Calculated properties

DFT (PBE) run on AuInSn [I4mm], (110) surface, 7.0 Å film finished: vacuum work function = 4.2 eV
r2SCAN meta-GGA run on (100)-oriented LaPd2Sb2 surface [P4/nmm], film thickness 9.3 Å finished: vacuum work function = 4.2 eV